Calculated properties

Calculations on the recoil ejection of SiCl from the surface of Cl/Si(100)-(2×1) (two Cl per dimer, one on each atom) (recoil: 9.525 eV to whole SiCl, direction: outward normal, Si-Si bonds to surface: 3, depth of group's Si below highest atom: 1.94 Å, cell: 1.18 nm², temperature: 0 K, one trajectory) with r2SCAN molecular dynamics yield an atomic-sphere magnetic moment of the SiCl group at t = 9.72 fs of 0.00 μB, an atomic-sphere magnetic moment of the SiCl group at t = 20.2 fs of 0.00 μB, an atomic-sphere magnetic moment of the SiCl group at t = 33.86 fs of 0.00 μB, an atomic-sphere magnetic moment of the SiCl group at t = 50.64 fs of 0.00 μB, an atomic-sphere magnetic moment of the SiCl group at t = 69.3 fs of 0.00 μB and an atomic-sphere magnetic moment of the SiCl group at t = 91.64 fs of 0.00 μB.